Simulation summary

| formula | symmetry | system | functional | remark | result |
|---|---|---|---|---|---|
| InAs(110), clean surface | - | band of the antisymmetric Hf-Cl stretch of Cl bonded to Hf (one mode per cell) at the reacting site after the step HfCl4 → HfCl3* + Cl*, A_cell = 1.6 nm² | rev-vdW-DF2 | not checked against measurements; the product may have lower forms | IR intensity per cell from the dynamic dipole normal to the surface 0.0 km/mol |
| wet-etch reaction in which aqueous OH⁻ breaks the Si-Si bond of silicon modeled as a Si(SiH₃)F₂-SiH₃ cluster | - | 1 explicit waters beyond the reactants, c(etchant) = 1 mol/L, associative | LC-ωPBE-D3(BJ)/SMD//B3LYP-D4 | this method missed its lab check; the change with temperature is unreliable; with so few waters the barrier may be far off | per-bond log10 TST rate (rate in s⁻¹) for 1 M etchant at T = 80 °C 4.7 |
| CdTe (F-43m) with I on 1.56% of the Te sites (2.3×10²⁰ cm⁻³) | - | periodic array of neutral dopants, at the undoped r2SCAN+rVV10 lattice, no spin-orbit coupling | LAK on r2SCAN geometries | the same calculation in HSE06 missed its lab check | absorption-edge blueshift of the pristine host in the rigid-band approximation (RBA) at equivalent electron doping 0.819 eV; rigid-band electron optical effective mass of the undoped host at equal carrier density 0.276 m₀; unscreened intraband plasma energy ħω_p of the dopant-free host with the Fermi level rigidly shifted to the same electron density 1.06 eV |
| Ru(PF3)2 adsorbed on Ru/Si-terminated CsCl-type RuSi(110) precovered with 14.4 Si per nm² | - | 0.97 nm² cell | rev-vdW-DF2 | the surface itself rearranges; the layer rearranges into a higher form than its reference, and a lower one may exist | Bader charge on the adsorbate (net) -0.63 e; change in surface work function after adsorption 0.73 eV; highest harmonic wavenumber of the adsorbate 862 cm^-1 |
| gas-phase dissociative electron attachment e⁻ + S(OH)(OtBu) → S(OtBu) + OH⁻ | - | - | ωB97M-V//ωB97X-D3(BJ) | not checked against measurements | Eth (thermochemical, 0 K) 1.42 eV |
| 3-atom Pt nanocluster on β-Si₃N₄(10-10) whose surface holds 4.5 NH₂ and 4.5 NH per nm² | - | most stable three-dimensional or standing geometry | r2SCAN+rVV10 | may include a change of the surface itself | minimum Pt–Pt distance within the cluster 2.42 Å; shortest distance to a surface N atom 2.15 Å; net Bader charge of the cluster -0.39 e; μ_spin(cluster), Hirshfeld 0.0 μ_B; adhesion energy of the cluster to the support, without cluster relaxation energy (positive = attractive) 4.45 eV |
| monoclinic Ga₂O₃ | - | gold atom occupying a gallium lattice site, Ga site surrounded by 6 O atoms averaging 2.00 Å away, m_tot(q = +1) = 1 μB, m_tot(q = 0) = 0 μB | DD-r2SCAN | the host also self-traps holes; such values missed their lab check | 0 K emission peak width (FWHM) for capture of a VBM hole by the 0 charge state 0.51 eV |
| Re hopping along the Ir/TiN coincidence interface (Ir(111) ∥ TiN(111), Ti-terminated) | - | coincidence-site match of 16:13 surface cells, θ = 13.9°, TiN strain 0.8%, 0.8% | GGA-PBEsol | the same calculation in r2SCAN missed its lab check; an idealized interface; metastable, as the host can rebuild around the defect; not relaxed in its magnetic state | E_segr vs the solute in its ground-state site in bulk Ir (<0 = bound) 0.15 eV |
| Si on Ga's site with added H near the interface of Al2SiO5 on GaN(0001) | - | 3.5 Å into the GaN from interface 1, the Ga face, (0001), of GaN against Al2SiO5 | HSE06 hybrid DFT | one site in one model; one charge is only metastable; the passivant doesn't stay bonded at the defect; this method missed its lab check | +2/+1 CTL relative to the GaN VBM 3.53 eV |
| amorphous 4:1:1 indium-gallium-zinc oxide | - | O atom (bonded to 3 In and 1 Ga; 3.53 Å from the defect) at interstitial H (charge -1; as a hydroxyl; nearest metals Zn at 2.4 Å, In at 2.7 Å, In at 3.1 Å, Ga at 3.1 Å and Ga at 3.2 Å) | r2SCAN meta-GGA | not checked against measurements; a learned potential made the glass; it may ionize in a larger cell; metals trap two of the electrons, and in HSE06 such forms are almost never as stable as charge +1; includes a lasting rearrangement of the glass; without the cell's charged background, about 0.2 eV higher per unit of positive charge; with the core hole its sign may differ | initial-state contribution to the O 1s binding energy shift from the average over O atoms in the defect-free film -0.33 eV; O 1s binding energy shift in the initial-state approximation, relative to the same atom without the defect 0.01 eV |
| pseudomorphic Si₀.₅Ge₀.₅/Si(001) | - | Ge atom (bonded to 3 Si at 2.40 to 2.66 Å and 1 Ge at 2.44 Å; 3.5 Å from the defect's centre; 0.9 Å into the Si0.5Ge0.5 from the interface) at a Ge vacancy (charge -2; 3.5 Å into the Si0.5Ge0.5 from the interface) in a stack | PBEsol ΔSCF on HSE06 geometries | atoms' shifts narrowly missed their lab check; one small model of the interface | Ge 2p CLS vs. the same atom with the defect absent -0.75 eV; Ge 2p initial-state shift referenced to the same atom without the defect -0.65 eV; core-hole screening contribution to the Ge 2p shift with respect to the same atom in the absence of the defect -0.10 eV |
| Mo₃Si | Pm-3n, No. 223 | freestanding NW (wire axis ∥ [100], D = 0.96 nm), 24 atoms per unit cell, composition Mo₁₈Si₆, T = 300 K, transport along the wire axis | RPBE on rescaled r2SCAN geometries | not checked against measurements | G_ball 6.49 G₀; ballistic conductance per unit cross-sectional area 0.691 ×10¹⁵ S/m²; (G_bal/A)/(G_bal/A)_bulk 0.860; bulk-normalized conductivity (CRTA, same τ as bulk) 0.472; majority-spin fraction of the ballistic conductance 50 % |
| Si₀.₅Ge₀.₅(100) with dimer Si sites terminated by OH and dimer Ge sites by H, in a side-to-side alternating pattern along the row | - | reaction O-H* + Si2Cl6 → O-Si(SiCl3)Cl2* + HCl (first ligand exchange; SiCl3 = trichlorosilyl), lateral cell area of 1.22 nm² | RPBE//r2SCAN+rVV10 | not checked against measurements; one random arrangement of the alloy | precursor-state adsorption energy before reaction (negative = bound) 0.60 eV; reaction energy from separated reactants to separated products 0.07 eV; E_rxn at the most stable site found (separated products vs. separated reactants) 0.01 eV; product-complex energy relative to the separated reactants (products adsorbed, not yet desorbed) 0.45 eV; product desorption energy -0.38 eV |
| O₃ adsorbed on Ru(10-15) precovered with 2,4-dimethylpentadienyl at 1.2 per nm² | - | 1.69 nm² cell, dmpd: 2,4-dimethylpentadienyl | rev-vdW-DF2 | an adsorbed state may be short-lived; it may split as it lands | d_min(O–Ru), adsorbate O to surface Ru 1.92 Å; d_O–O of the adsorbed species 1.43 Å |
| wurtzite Al0.75Sc0.25N with C on 4.17% of the anion sites and O on 4.17% of the anion sites | - | stress-free, one quasi-random Al36Sc12C2N44O2 cell, lowest unconstrained path found for polarization reversal in 48 formula units | HSE06 on r2SCAN+rVV10 geometries | not checked against measurements | polarisation switching barrier 60.8 meV per formula unit |
| TiC | Fm-3m, No. 225 | germanium atom occupying a titanium lattice site | PBEsol on r2SCAN geometries | not checked against measurements | Ge impurity formation energy, referenced to bulk Ge and bulk Ti 5.99 eV |